DFT results

[r2SCAN+U+rVV10] K₆FeBr₈ (I4/mmm): Weiss constant θ = -0.97 K
[r2SCAN+U+rVV10] CrF₃ (chromium(III) fluoride) (C2/m): Weiss constant θ = 47 K; vs lab value: CrF3 (R-3c): Curie-Weiss temperature = -124 K
[r2SCAN+rVV10] Pd(AsF6)2 (P-1): Weiss constant θ = -4.2 K
[r2SCAN+U] langbeinite-type K₂Be₃Mn₂F₁₂: Weiss constant θ = -1.2 K
[r2SCAN] LuFe2O4 (C2/m): Weiss constant θ = -52 K
[r2SCAN+U] Li₂FeSi₄O₁₀ (P-1): Weiss constant θ = 6.8 K
[r2SCAN+U] NaCr₃O₈ (C2/m): Weiss constant θ = -1.9 K
[r2SCAN] GaRhTaO₆ (P4₂nm): Weiss constant θ = -2.6 K